Calculated properties

Q: What does MACE-MPA-0+D3(BJ) (machine-learned potential) give for a (001) slab of PtS₂ [Fd3̄m] (5.0 Å film)?
A: The surface energy is 1.06 J/m2.

Task: estimate the HSE06 result for a (001) slab of Ba₂CuP₂O₈ [C2/m] (19.8 Å film) (remark: not the ground state).
Answer: calculated band gap 3.59 eV

Task: estimate the PBEsol result for a (001) slab of Ta₂Ru [I4/mmm] (4.8 Å film).
Answer: density of states within about 0.2 eV of the Fermi level 1.167 states/eV per atom

Q: What does r2SCAN give for Ga substituting for Co (next to 6 Co and 6 Cu) in Co2Pt3Cu3 [R3m] (12.5% Ga)?
A: The density of states within about 0.4 eV of the Fermi level is 0.713 states/eV per atom, the spin polarisation near the Fermi level is -25.78 %, the net spin moment of the cell is 14.02 μB and the largest spin moment on one atom is 2.095 μB.

Task: estimate the r2SCAN result for a Te-on-S substitution (next to 1 Hg and 3 Zn) in HgZnSSe [Cm] (1 in 9).
Answer: substitution energy 0.36 eV

Task: estimate the HSE12s result for a neutral Hf-on-V antisite (4-fold site) in HfV6P4 [P-6m2] (33-atom cell).
Answer: density of states within about 0.4 eV of the Fermi level 0.557 states/eV per atom

Task: estimate the LAK result for Pd6MgIn [Cmmm].
Answer: density of states within about 0.4 eV of the Fermi level 0.640 states/eV per atom

Q: What does PBEsol give for a (112̄0) slab of CsCaSbCl₆ [P312] (10.5 Å film)?
A: The calculated band gap is 3.15 eV.

Task: estimate the LDA result for a (111) slab of L12 NbRh₃ (4.4 Å film) (remark: doubtful: it includes the strain energy of another functional's geometry).
Answer: surface energy 2.67 J/m2

Q: What does PBEsol give for Si substituting for As in Sc3AsS2 [P-3m1] (1 in 4)?
A: The substitution energy is 1.41 eV.

Q: What does LDA give for SnZnSSe [R3m]?
A: The hole mass (harmonic mean over directions) is 0.404 m_e.

Q: What does r2SCAN give for a (001) slab of IrGa₂O₆ [Pnnm] (12.5 Å film)?
A: The mean distance to the nearest neighbour is 1.907 Å, the distance between the film's outermost nuclei is 11.18 Å and the shortest distance between two atoms is 1.875 Å.

Q: What does r2SCAN+SOC give for the (110) surface of Mg5AgIn4 [P4/mmm] (9.2 Å film)?
A: The calculated band gap is 0.00 eV.

Q: What does r2SCAN give for La₄PAs₃ [Cmmm]?
A: The formation energy is -1.85 eV/atom.

Q: What does HSE06 give for a Co-on-Ni substitution (site 2 of 2) in Ni₂AgCuIn₈ [P422] (1 in 4)?
A: The density of states within about 0.4 eV of the Fermi level is 0.368 states/eV per atom.

Q: What does PBEsol give for MgZnW₂N₄ [Imm2]?
A: The hole mass (harmonic mean over directions) is 0.510 m_e and the energy of mixing from MgWN2 and ZnWN2 in the P63/mmc structure is -4.271 meV/atom.